Task: estimate the HSE06-D3(BJ)//r2SCAN+rVV10 result for the reaction O-Fe(C5H5)* + NH3 → O-Fe(NH2)* + CpH (co-reactant's ligand exchange; following O-H* + FeCp2 → O-Fe(C5H5)* + CpH; the grafted Fe is bonded to one O and one OH of the surface) on α-cristobalite SiO2(101) with 4.9 single silanols per nm² (1.63 nm² cell) (remark: not checked against measurements).
Answer: precursor-state adsorption energy before reaction (negative = bound) -0.97 eV, energy of reaction between isolated reactants and isolated products 0.64 eV, energy of reaction from isolated reactants to isolated products, at the best site identified 0.55 eV, energy of the adsorbed products relative to the separated reactants, before desorption -0.19 eV and E_des (product) 0.82 eV